Computed values

## Rh₅Cu₂ (space group Immm, #71), +2.4% uniaxial strain parallel to [001]
r2SCAN results
strain energy: 5.684 meV/atom
uniaxial stress (tension positive): 5.661 GPa

## Ti₁₂FeCo₃ (space group C2/m, #12), -2% (001) biaxial strain
EAM (force field) results
strain energy: 10.31 meV/atom
⟨σ_∥⟩ (tension positive): -5.306 GPa

## SmFe₂C₂ (space group I4/mmm, #139), +3% (100) biaxial strain, out-of-plane dimension fixed
MACE-MPA-0 (machine-learned potential) results
strain energy: 23.90 meV/atom
⟨σ_∥⟩ (tension positive): 9.998 GPa

## PtNi₄Al₅ (space group P4/m, #83), -3% (001) biaxial strain, out-of-plane dimension fixed
r2SCAN results
remark: doubtful
strain energy: 29.60 meV/atom

## CaC4O4 (space group I41/amd), +1.6% uniaxial strain along [100]
CHGNet 0.3.0 (machine-learned potential) results
strain energy: 0.764 meV/atom
uniaxial stress (tension positive): 1.029 GPa

## CdO (space group Fm3̄m, #225), -3% uniaxial strain parallel to [001]
HSE06 results
strain energy: 5.699 meV/atom
uniaxial stress (tension positive): -4.777 GPa

## CuAuSn (space group I4/mmm), +1% biaxial strain in the (001) plane
SevenNet-l3i5 (machine-learned potential) results
strain energy: 0.998 meV/atom
⟨σ_∥⟩ (tension positive): 0.838 GPa

## NbPt₅Zn₂ (space group I4/mmm, #139), -2% (001) biaxial strain
MACE-MPA-0 (machine-learned potential) results
strain energy: 10.39 meV/atom
⟨σ_∥⟩ (tension positive): -5.707 GPa